First-principles data

unsupported 6-cation-layer (100) slab cleaved from ferroelectric o-HfO2 (Pca21), polar c direction, nothing adsorbed, each 51 Å² 1×2 cell with 1 O vacancy and 2 Sc in place of Hf, Sc in the top cation plane; r²SCAN+rVV10 (remark: not checked against measurements); Sc doping energy relative to bixbyite Sc2O3 as reactant and monoclinic HfO2 as product: -0.043 eV per Sc; ΔE_vac(doped) − ΔE_vac(undoped) with ΔE_vac taken as dopant-side face minus far face: -0.43 eV
a free-standing (001) film of 6 cation layers cut from monoclinic (P21/c) Hf0.5Zr0.5O2, Hf and Zr in alternate planes, 2×1 cell, bare, doped with 2 Sc for Hf and 1 O vacancy per 53 Å² cell, dopants in the middle layers; LDA on r²SCAN+rVV10 geometries (remark: not checked against measurements); Sc doping energy relative to bixbyite Sc2O3 as reactant and monoclinic HfO2 as product: 0.613 eV per Sc